A Sc-on-Zr substitution (Sc_Zr) (site 3 of 3) in Zr6Hf2CN7 (space group P-1) (1 out of 12) was studied in r2SCAN, where its lattice constant a equals 3.238 angstrom, its b equals 7.241 angstrom, its c lattice constant equals 8.579 angstrom, its mean dopant-site bond length (CN = 6) equals 2.275 angstrom and its volume change per atom equals -0.371 %.
Within HSE06, the RhRu5(100) surface (space group C2/m) (9.4-Å-thick slab) (remark: doubtful: it includes the strain energy of another functional's geometry) is found to have a surface energy σ of 3.28 J m-2.
Within PET-MAD-S 1.6 (machine-learned potential), a 2D form of TaHfSe (space group P4/nmm) (number of layers: 1) (remark: doubtful: it includes the strain energy of another functional's geometry) is found to have a heat of formation of -0.84 eV per atom.
the AlRh5Ti4(101) surface (space group P4/mmm) (5.7-Å-thick slab) was studied in HSE06, where its calculated electronic band gap equals 0.00 eV.
Within HISS, the (001) surface of HfPdAu2 (space group Pmmn) (10.0 Å film) (remark: doubtful: it includes the strain energy of another functional's geometry) is found to have a surface energy σ of 1.51 J m-2.
Within PET-MAD-S 1.6 (machine-learned potential), Mg2Zr5ScRu4 (space group I4/mmm) is found to have a G_VRH of 44.24 GPa, a VRH-averaged elastic modulus E of 114.6 GPa, a largest normal-mode wavenumber at the simulation cell's Brillouin-zone center of 265.4 1/cm, a ΔE_mix vs. P4/mmm MgSc3Ru2 and P4/mmm MgZr3Ru2 of -6.915 meV per atom, a Poisson's ratio from the Hill-averaged bulk and shear moduli of 0.295 and a vL (polycrystal) of 4.680 km/s.
A sheet of NbSn3S8 was studied in r2SCAN, where its WF equals 5.81 eV.
A neutral Fe-on-Zn antisite in WFe4Zn (space group F-43m) (24-atom cell) was studied in r2SCAN, where its mean outward displacement of first-shell atoms from the defect site equals 0.001 angstrom and its greatest distance moved by any host atom equals 0.021 angstrom.
Within r2SCAN+D4, the (110) surface of SrAg3Ga2 (space group C2/m) (8.2 Å film) (remark: doubtful: it includes the strain energy of another functional's geometry) is found to have a surface energy σ of 1.03 J m-2.
Neutral interstitial Ca (Ca_i) in SnCuCa (space group Pnma) (24-atom simulation cell) was studied in r2SCAN, where its DOS within ~0.4 eV of EF equals 0.419 states/eV per atom.
Within r2SCAN, GaCu2NiSc4 (space group R-3m) is found to have a DOS within ~0.4 eV of EF of 0.646 states/eV per atom.
Within vdW-DF2, Ag8Al (space group I4/mmm) is found to have a DOS within ~0.4 eV of EF of 0.298 states/eV per atom.
Within WC, stannite-type HgCu2GeTe4 is found to have a V/N of 28.7 A^3/atom.
RhCo2Ni (space group P3m1) was studied in PBEsol, where its heat of formation equals 0.06 eV per atom.
Within LDA, the (100) surface of CaPd2Sb (space group Pnma) (11.3 Å film) is found to have a WF of 4.42 eV.
Within r2SCAN, the Al4Pd3Mn(110) surface (space group P4/mmm) (6.3-Å-thick slab) (remark: doubtful) is found to have a surface energy σ of 1.41 J m-2.
Within r2SCAN+D3(BJ)-ATM, the (001) surface of KAuS3 (space group C2/c) (3.4 Å film) is found to have a surface energy σ of 0.20 J m-2.
Within r2SCAN, neutral antisite Mg on the La sublattice (Mg_La) in La3MgO (space group Pm-3m) (40-atom simulation cell) is found to have a mean outward displacement of first-shell atoms from the defect site of -0.092 angstrom and a greatest distance moved by any host atom of 0.092 angstrom.
φ-In2Ag was studied in EV93 (remark: doubtful), where its DOS within ~0.4 eV of EF equals 0.362 states/eV per atom.
Within GW (G₀W₀@r2SCAN), Bi2Cs2O5 (space group P1) is found to have a calculated electronic band gap of 2.87 eV.
Within HISS, the IrBa3O6(010) surface (space group C2/m) (9.0-Å-thick slab) (remark: not the ground state; doubtful: it includes the strain energy of another functional's geometry) is found to have a surface energy σ of 0.96 J m-2.
A (010) film of WPt2 (about 8 Å thick, with Au for the outermost Pt) was studied in PBEsol, where its calculated electronic band gap equals 0.00 eV.
A neutral La vacancy (6-fold site) in La8As3P3N (space group R-3m) (30-atom cell, from the pure elements) was studied in HSE06 (remark: doubtful: it includes the strain energy of another functional's geometry), where its formation energy equals 5.56 eV.
The (110) surface of Mg3HfPd4 (space group P4/mmm) (6.9 Å film) was studied in WC (remark: doubtful: it includes the strain energy of another functional's geometry), where its surface energy σ equals 1.43 J m-2.
Neutral antisite Fe on the Pt sublattice (Fe_Pt) in Ni4PtFe3 (space group R-3m) (supercell size: 32 atoms, reference: pure elements) was studied in PBEsol, where its formation energy equals 0.55 eV.
Within PBEsol+DMFT, lithium niobite (LiNbO2) (space group P63/mmc) is found to have a largest persistent d-electron local moment in the paramagnet of 0.000 Bohr magnetons and a largest instantaneous d-shell moment m_inst of 1.511 Bohr magnetons.
Within HSE12s, the BiZrHfSb(11-20) surface (space group P-3m1) (4.1-Å-thick slab) is found to have a WF of 4.47 eV.
A neutral vacancy on the Mn sublattice (V_Mn) (next to 4 Fe and 4 Mn) in FeMn2Si (space group I4/mmm) (supercell size: 32 atoms, reference: pure elements) was studied in PET-OMat-S (machine-learned potential), where its formation energy equals 1.80 eV.
Within r2SCAN, an Au-on-Cu substitution (Au_Cu) (site 1 of 4) in Sn3Cu10 (space group P63/m) (1 out of 20) is found to have a DOS within ~0.4 eV of EF of 0.217 states/eV per atom.
Sn substituting for Al in YAu2Al3 (space group P6/mmm) (1 in 18) was studied in HSE12s, where its DOS within ~0.4 eV of EF equals 0.258 states/eV per atom.
Within HSE06, ordered ZrTa0.5Nb0.5Ni2Ge4 (space group I4mm) is found to have a calculated electronic band gap of 0.00 eV.
wolframite-type indium niobate was studied in HSE06, where its calculated widest gap in the density of states around EF equals 4.814 eV and its calculated ε(lowest unoccupied) − ε(highest occupied) equals 4.814 eV.